Calculated properties

With HSE06, we obtain for the (100) surface of HfTiO4 in C2 (4.8 Å film) a calculated VBM–CBM gap of 5.56 eV. In experiments on HfTiO4 (orthorhombic, Pbcn), the optical gap is 3.42 eV (film, as deposited, indirect allowed transition, XPS Hf:Ti 0.48:0.52, optical absorption). With LAK, we obtain for a thin (101)-oriented layer of germanium dioxide (approx. thickness 7 Å, S instead of the outermost O) a calculated VBM–CBM gap of 1.64 eV.